r2SCAN meta-GGA predicts that NbN (Fm-3m) (in compression along [100], other stresses relaxed) (remark: in r2SCAN the structure is unstable, or nearly so, even before it's strained) has a transverse strain (perpendicular to the load and to [010], at 12% compressive strain) of 3.1 %, a transverse strain (perpendicular to the load and to [010], at 14% compressive strain) of 4.0 %, a transverse strain (perpendicular to the load and to [010], at 16% compressive strain) of 4.9 %, a transverse strain (perpendicular to the load and to [010], at 18% compressive strain) of 6.4 %, a transverse strain (perpendicular to the load and to [010], at 20% compressive strain) of 8.1 % and a transverse strain (perpendicular to the load and to [010], at 22% compressive strain) of 9.9 %.
DFT (PBEsol) gives Co (Fm-3m) (in tension along [100], other stresses relaxed) a transverse strain (along [010], at 1% tensile strain) of -0.4 %, a transverse strain (along [010], at 2.5% tensile strain) of -0.9 %, a transverse strain (along [010], at 5% tensile strain) of -1.6 %, a transverse strain (along [010], at 7.5% tensile strain) of -2.3 %, a transverse strain (along [010], at 10% tensile strain) of -2.9 % and a transverse strain (along [010], at 12.5% tensile strain) of -3.4 %.
r2SCAN meta-GGA gives an ordered alloy with C substituting for 1 of 16 Ge atoms in Ge (germanium) (Fd$\bar{3}$m) (electrically neutral F$\bar{4}$3m cell of Ge$_{15}$C, tensile test along [111], fully relaxed apart from the imposed strain) a transverse strain (perpendicular to the load and to [1-10], at 1% tensile strain) of -0.2 %, a transverse strain (perpendicular to the load and to [1-10], at 2.5% tensile strain) of -0.4 %, a transverse strain (perpendicular to the load and to [1-10], at 5% tensile strain) of -0.7 %, a transverse strain (perpendicular to the load and to [1-10], at 7.5% tensile strain) of -1.0 %, a transverse strain (perpendicular to the load and to [1-10], at 10% tensile strain) of -1.2 % and a transverse strain (perpendicular to the load and to [1-10], at 12.5% tensile strain) of -1.4 %.
r2SCAN meta-GGA predicts that Si3N4 (P31c) (α-Si3N4-type structure, in tension along [0001], other stresses relaxed) has a transverse strain (perpendicular to the load and to [1-100], at 15% tensile strain) of -3.2 %, a transverse strain (perpendicular to the load and to [1-100], at 17.5% tensile strain) of -3.7 %, a transverse strain (perpendicular to the load and to [1-100], at 20% tensile strain) of -4.2 %, a transverse strain (perpendicular to the load and to [1-100], at 22.5% tensile strain) of -4.8 %, a transverse strain (perpendicular to the load and to [1-100], at 25% tensile strain) of -5.3 % and a transverse strain (perpendicular to the load and to [1-100], at 27.5% tensile strain) of -5.9 %.
r2SCAN meta-GGA gives Hf (P63/mmc) (in tension along [2-1-10], other stresses relaxed) a transverse strain (along [0001], at 8.1% tensile strain) of -2.5 %, a transverse strain (along [0001], at 8.8% tensile strain) of -2.9 % and a transverse strain (along [0001], at 10% tensile strain) of -3.5 %.
r2SCAN meta-GGA predicts that an ordered alloy with Rh substituting for 1 of 16 Mo atoms in Mo (molybdenum) (Im$\bar{3}$m) (neutral Mo$_{15}$Rh supercell, space group Pm-3m, uniaxial tension along [100], transverse stresses relaxed) has a transverse strain (perpendicular to the load and to [010], at 12.5% tensile strain) of -3.7 %, a transverse strain (perpendicular to the load and to [010], at 13.8% tensile strain) of -4.2 % and a transverse strain (perpendicular to the load and to [010], at 15% tensile strain) of -4.7 %.
r2SCAN meta-GGA gives Rh (Fm-3m) (in compression along [110], other stresses relaxed) a transverse strain (perpendicular to the load and to [001], at 0.8% compressive strain) of 0.1 %, a transverse strain (perpendicular to the load and to [001], at 2% compressive strain) of 0.2 %, a transverse strain (perpendicular to the load and to [001], at 4% compressive strain) of 0.4 %, a transverse strain (perpendicular to the load and to [001], at 6% compressive strain) of 0.5 %, a transverse strain (perpendicular to the load and to [001], at 8% compressive strain) of 0.7 % and a transverse strain (perpendicular to the load and to [001], at 10% compressive strain) of 0.9 %.
r2SCAN meta-GGA gives cubic BaF$_{2}$ (barium fluoride) (Fm$\bar{3}$m) (cubic fluorite phase, [111] tensile loading, zero lateral and shear stresses) a transverse strain (perpendicular to the load and to [1-10], at 1% tensile strain) of -0.3 %, a transverse strain (perpendicular to the load and to [1-10], at 2.5% tensile strain) of -0.8 %, a transverse strain (perpendicular to the load and to [1-10], at 5% tensile strain) of -1.4 %, a transverse strain (perpendicular to the load and to [1-10], at 7.5% tensile strain) of -2.0 %, a transverse strain (perpendicular to the load and to [1-10], at 10% tensile strain) of -2.6 % and a transverse strain (perpendicular to the load and to [1-10], at 12.5% tensile strain) of -3.0 %.
r2SCAN meta-GGA predicts that cubic NiSi$_{2}$ (nickel disilicide) (Fm$\bar{3}$m) (cubic fluorite phase, [100] tensile loading, zero lateral and shear stresses) (remark: past the first instability in r2SCAN) has a transverse strain (perpendicular to the load and to [010], at 55% tensile strain) of -10.6 %, a transverse strain (perpendicular to the load and to [010], at 57.5% tensile strain) of -10.8 %, a transverse strain (perpendicular to the load and to [010], at 60% tensile strain) of -10.8 %, a transverse strain (perpendicular to the load and to [010], at 62.5% tensile strain) of -11.0 %, a transverse strain (perpendicular to the load and to [010], at 65% tensile strain) of -11.1 % and a transverse strain (perpendicular to the load and to [010], at 67.5% tensile strain) of -11.2 %.
r2SCAN meta-GGA gives an ordered alloy with Si substituting for 1 of 16 Ru atoms in Ru (ruthenium metal) (P6$_{3}$/mmc) (electrically neutral P$\bar{6}$m2 cell of Ru$_{15}$Si, tensile test along [0001], fully relaxed apart from the imposed strain) (remark: run without spin, though a magnetic state lies lower at the highest stress) a transverse strain (perpendicular to the load and to [2-1-10], at 1% tensile strain) of -0.3 %, a transverse strain (perpendicular to the load and to [2-1-10], at 2.5% tensile strain) of -0.6 %, a transverse strain (perpendicular to the load and to [2-1-10], at 5% tensile strain) of -1.1 %, a transverse strain (perpendicular to the load and to [2-1-10], at 7.5% tensile strain) of -1.6 %, a transverse strain (perpendicular to the load and to [2-1-10], at 8.8% tensile strain) of -1.8 % and a transverse strain (perpendicular to the load and to [2-1-10], at 10% tensile strain) of -2.0 %.
r2SCAN meta-GGA predicts that Be (P63/mmc) (in tension along [10-10], other stresses relaxed) has a transverse strain (perpendicular to the load and to [-12-10], at 1% tensile strain) of 0.0 %, a transverse strain (perpendicular to the load and to [-12-10], at 2.5% tensile strain) of -0.1 %, a transverse strain (perpendicular to the load and to [-12-10], at 5% tensile strain) of -0.2 %, a transverse strain (perpendicular to the load and to [-12-10], at 7.5% tensile strain) of -0.4 %, a transverse strain (perpendicular to the load and to [-12-10], at 10% tensile strain) of -0.6 % and a transverse strain (perpendicular to the load and to [-12-10], at 12.5% tensile strain) of -1.0 %.
r2SCAN meta-GGA predicts that cubic InAs (indium(III) arsenide) (F$\bar{4}$3m) (stretched along [100] with all other stress components relaxed to a constant 8 GPa hydrostatic pressure, stress and strain in excess of their hydrostatic values) has a transverse strain (along [010], at 15% tensile strain) of -5.3 % and a transverse strain (along [010], at 17.5% tensile strain) of -6.1 %.
r2SCAN meta-GGA predicts that RuSi (Pm-3m) (in compression along [110], other stresses relaxed) (remark: run without spin, though a magnetic state lies lower at the highest stress; past the first instability in r2SCAN) has a transverse strain (along [001], at 10% compressive strain) of 3.2 %, a transverse strain (along [001], at 12% compressive strain) of 5.2 %, a transverse strain (along [001], at 12.9% compressive strain) of 6.4 %, a transverse strain (along [001], at 14% compressive strain) of 8.1 % and a transverse strain (along [001], at 16% compressive strain) of 11.4 %.
r2SCAN meta-GGA gives an ordered alloy with Bi substituting for 1 of 8 As atoms in GaAs (gallium(III) arsenide) (F$\bar{4}$3m) (electrically neutral F$\bar{4}$3m cell of Ga$_{8}$As$_{7}$Bi, tensile test along [111], fully relaxed apart from the imposed strain) a transverse strain (along [1-10], at 1% tensile strain) of -0.2 %, a transverse strain (along [1-10], at 2.5% tensile strain) of -0.4 %, a transverse strain (along [1-10], at 5% tensile strain) of -0.7 %, a transverse strain (along [1-10], at 7.5% tensile strain) of -1.0 %, a transverse strain (along [1-10], at 10% tensile strain) of -1.2 % and a transverse strain (along [1-10], at 12.5% tensile strain) of -1.3 %.
r2SCAN meta-GGA predicts that hexagonal titanium aluminum carbide Ti$_{2}$AlC (P6$_{3}$/mmc) (Mn+1AXn (MAX) phase, pulled along [10$\bar{1}$0], remaining stress components fully relaxed) has a transverse strain (perpendicular to the load and to [-12-10], at 1% tensile strain) of -0.2 %, a transverse strain (perpendicular to the load and to [-12-10], at 2.5% tensile strain) of -0.4 %, a transverse strain (perpendicular to the load and to [-12-10], at 5% tensile strain) of -0.9 %, a transverse strain (perpendicular to the load and to [-12-10], at 7.5% tensile strain) of -1.3 %, a transverse strain (perpendicular to the load and to [-12-10], at 10% tensile strain) of -1.7 % and a transverse strain (perpendicular to the load and to [-12-10], at 12.5% tensile strain) of -2.2 %.
r2SCAN meta-GGA predicts that cubic CoAl (cobalt aluminide) (Pm$\bar{3}$m) (stretched along [111] with all other stress components relaxed to a constant 4 GPa hydrostatic pressure, stress and strain in excess of their hydrostatic values) (remark: run without spin, though a magnetic state lies lower at the highest stress) has a transverse strain (perpendicular to the load and to [1-10], at 1% tensile strain) of -0.2 %, a transverse strain (perpendicular to the load and to [1-10], at 2.5% tensile strain) of -0.5 %, a transverse strain (perpendicular to the load and to [1-10], at 5% tensile strain) of -0.9 %, a transverse strain (perpendicular to the load and to [1-10], at 7.5% tensile strain) of -1.4 %, a transverse strain (perpendicular to the load and to [1-10], at 10% tensile strain) of -1.8 % and a transverse strain (perpendicular to the load and to [1-10], at 12.5% tensile strain) of -2.3 %.